DFT results

r²SCAN+rVV10 and r²SCAN gives In4S4Si (Cc) an elastic constant (C46) of 4.2 GPa.
r²SCAN predicts that B4Ga3LaO12 (R32) has an elastic constant (C11) of 341 GPa, an elastic constant (C12) of 212 GPa, an elastic constant (C13) of 113 GPa, an elastic constant (C33) of 222 GPa, an elastic constant (C44) of 56.1 GPa and an elastic constant (C14) of 16.1 GPa.
r²SCAN predicts that ordered ZnTe0.5S0.5 (Cm) has an elastic constant (C11) of 115 GPa, an elastic constant (C12) of 30.6 GPa, an elastic constant (C13) of 40.1 GPa, an elastic constant (C22) of 109 GPa, an elastic constant (C23) of 45.0 GPa and an elastic constant (C33) of 98.1 GPa.
r²SCAN predicts that InP4N7 (Pmn21) has an elastic constant (C11) of 252 GPa, an elastic constant (C12) of 63.9 GPa, an elastic constant (C13) of 46.8 GPa, an elastic constant (C22) of 245 GPa, an elastic constant (C23) of 33.0 GPa and an elastic constant (C33) of 282 GPa.
r²SCAN gives Zn2GeSe4 (I-4) an elastic constant (C16) of 2.2 GPa.
r²SCAN gives Al6MgO10 (Cm) an elastic constant (C11) of 392 GPa, an elastic constant (C12) of 131 GPa, an elastic constant (C13) of 99.9 GPa, an elastic constant (C22) of 408 GPa, an elastic constant (C23) of 101 GPa and an elastic constant (C33) of 405 GPa.
r²SCAN+U and HSE06 gives NiO8P2Ti (R3) an elastic constant (C15) of -1.2 GPa.
r²SCAN+rVV10 and r²SCAN predicts that Br2MoO2 (Cc) has an elastic constant (C11) of 31.1 GPa, an elastic constant (C12) of 10.6 GPa, an elastic constant (C13) of 11.1 GPa, an elastic constant (C22) of 77.1 GPa, an elastic constant (C23) of 43.0 GPa and an elastic constant (C33) of 66.9 GPa.